Calculated properties

| Formula | Space group | System | Functional | Remark | Surface energy [J/m²] | observed |
|---|---|---|---|---|---|---|
| Ti3Co4Cu | R-3m | (0001) surface | r2SCAN | - | 2.61 | - |
| (101) strontium orthoplumbate surface | Pbam | - | r2SCAN | - | 0.84 | - |
| (101) CrNbV surface | Imma | - | r2SCAN | - | 2.90 | - |
| (111) DyZn surface | Pm$\bar{3}$m | - | r2SCAN | - | 1.29 | - |
| (30$\bar{3}$1) Fe$_3$InSi$_2$ surface | P6/mmm | - | r2SCAN | - | 1.65 | - |
| Hf2TcAl | Fm-3m | (211) surface | r2SCAN | - | 2.17 | - |
| Hg2CdTe3 | Cc | (010) surface | r2SCAN+rVV10 | - | 0.29 | - |
| (110) Ag$_2$GeS$_2$Se surface | Cc | - | r2SCAN | - | 0.29 | - |
| (110) A15 wolfram surface | - | - | r2SCAN | - | 3.79 | W (Im-3m): mean surface energy 2.9 J/m² (crystal-vapor) |
| Ca2ScPt7As3 | I-4m2 | (116) surface | r2SCAN | - | 1.14 | - |
| (102) Ag$_2$AlGaTe$_4$ surface | I$\bar{4}$ | - | r2SCAN | - | 0.34 | - |
| (02$\bar{2}$1) magnesium orthogermanate surface | P$\bar{3}$m1 | - | r2SCAN | may be polar | 1.56 | - |
| (113) CuAu-ordered AsGa$_2$Sb surface | - | - | r2SCAN | - | 0.66 | - |
| (001) SSc$_3$Se$_3$ surface | Cm | - | r2SCAN | - | 0.48 | - |
| (010) Fe$_2$Sc$_2$Te$_5$ surface | Cmc2$_1$ | - | r2SCAN | - | 0.23 | - |
| (0001) LaTe$_2$Tl surface | R$\bar{3}$m | - | r2SCAN+rVV10 | may be polar | 0.68 | - |
| (10$\bar{1}$0) Ag$_6$In surface | R$\bar{3}$ | - | r2SCAN | - | 0.84 | - |
| (102) CaGe$_2$Ni$_2$ surface | I4/mmm | no spin | PBEsol | - | 1.26 | - |
| Pb2ZrTiO6 | I4mm | (001) surface | r2SCAN | - | 0.75 | - |
| RbNaCrO4 | P31c | (10-11) surface, no spin | r2SCAN | - | 0.31 | - |
| (331) Fe$_2$SiTi surface | Fm$\bar{3}$m | no spin | r2SCAN+rVV10 | - | 3.66 | - |
| (021) C$_2$V$_5$ surface | C2/m | - | r2SCAN | - | 3.03 | - |
| (112) Hf$_2$N$_3$Y surface | I4/mmm | - | r2SCAN | - | 1.74 | - |
| (11$\bar{2}$6) S$_3$Sb$_4$ surface | R$\bar{3}$m | - | r2SCAN+D4 | perhaps lowered by a distortion | 0.41 | - |
| (102) chalcopyrite zinc silicon diarsenide surface | - | - | r2SCAN+rVV10 | - | 0.95 | - |
| (210) hafnium oxysulfide surface | P2$_1$3 | - | r2SCAN | - | 1.14 | - |
| Pd4GeSb | Pnma | (110) surface | r2SCAN | - | 1.03 | - |
| (10$\bar{1}$2) Al$_{12}$CdO$_{19}$ surface | P6$_3$/mmc | - | r2SCAN+rVV10 | - | 2.66 | - |
| (101) As$_3$Fe$_4$Ge surface | Pm | - | r2SCAN | - | 1.01 | - |
| BiZr2O2 | I4/mmm | (103) surface | r2SCAN+rVV10 | - | 1.17 | - |
| (121) GeO$_7$Y$_3$ surface | C222$_1$ | - | r2SCAN | may be polar | 0.96 | - |
| Nb4CrSi3 | I4/mcm | (112) surface, no spin | PBEsol | - | 2.69 | - |